{"formula": "GaSc2BN4", "sg": "P3m1", "xc": "PET-OMat-S (machine-learned potential)", "average volume per atom [Å^3/atom]": 12.0}
{"formula": "BSbO4", "sg": "P3121", "xc": "SevenNet-0 (machine-learned potential)", "average volume per atom [Å^3/atom]": 12.2}